{"compound": "CaRhPt2B", "space_group": "P4/mmm", "method": "r2SCAN", "mean atoms-in-molecules (AIM) basin volume for Ca [Å^3]": 11.4, "mean atoms-in-molecules (AIM) basin volume for Rh [Å^3]": 17.7, "mean atoms-in-molecules (AIM) basin volume for Pt [Å^3]": 20.2, "mean atoms-in-molecules (AIM) basin volume for B [Å^3]": 6.0}
{"compound": "NaTl2Ni2F7", "space_group": "I4/mmm", "method": "r2SCAN+U", "mean atoms-in-molecules (AIM) basin volume for Na [Å^3]": 9.7, "mean atoms-in-molecules (AIM) basin volume for Tl [Å^3]": 27.2, "mean atoms-in-molecules (AIM) basin volume for Ni [Å^3]": 8.3, "mean atoms-in-molecules (AIM) basin volume for F [Å^3]": 13.5}
{"compound": "Pb3GeBr6Cl2", "space_group": "C2/m", "method": "r2SCAN+rVV10", "mean atoms-in-molecules (AIM) basin volume for Pb [Å^3]": 25.0, "mean atoms-in-molecules (AIM) basin volume for Ge [Å^3]": 17.8, "mean atoms-in-molecules (AIM) basin volume for Br [Å^3]": 38.6, "mean atoms-in-molecules (AIM) basin volume for Cl [Å^3]": 34.7}
{"compound": "Na2AgCuCl4", "space_group": "Pmn21", "method": "r2SCAN+rVV10", "mean atoms-in-molecules (AIM) basin volume for Na [Å^3]": 9.5, "mean atoms-in-molecules (AIM) basin volume for Ag [Å^3]": 21.2, "mean atoms-in-molecules (AIM) basin volume for Cu [Å^3]": 15.4, "mean atoms-in-molecules (AIM) basin volume for Cl [Å^3]": 28.8}
{"compound": "K2NaHTe", "space_group": "P4/mmm", "method": "r2SCAN+rVV10", "mean atoms-in-molecules (AIM) basin volume for K [Å^3]": 21.6, "mean atoms-in-molecules (AIM) basin volume for Na [Å^3]": 11.9, "mean atoms-in-molecules (AIM) basin volume for H [Å^3]": 16.7, "mean atoms-in-molecules (AIM) basin volume for Te [Å^3]": 63.6}
{"compound": "MnSb3(PO4)6", "space_group": "P1", "method": "r2SCAN+U", "mean atoms-in-molecules (AIM) basin volume for Mn [Å^3]": 7.6, "mean atoms-in-molecules (AIM) basin volume for Sb [Å^3]": 8.4, "mean atoms-in-molecules (AIM) basin volume for P [Å^3]": 2.8, "mean atoms-in-molecules (AIM) basin volume for O [Å^3]": 15.7}
{"compound": "Rb4YAc3Se8", "space_group": "R-3m", "method": "r2SCAN+rVV10", "mean atoms-in-molecules (AIM) basin volume for Rb [Å^3]": 29.4, "mean atoms-in-molecules (AIM) basin volume for Y [Å^3]": 16.2, "mean atoms-in-molecules (AIM) basin volume for Ac [Å^3]": 26.0, "mean atoms-in-molecules (AIM) basin volume for Se [Å^3]": 42.5}
{"compound": "HfZr2", "space_group": "P-62m", "method": "r2SCAN", "mean atoms-in-molecules (AIM) basin volume for Hf [Å^3]": 25.7, "mean atoms-in-molecules (AIM) basin volume for Zr [Å^3]": 21.7}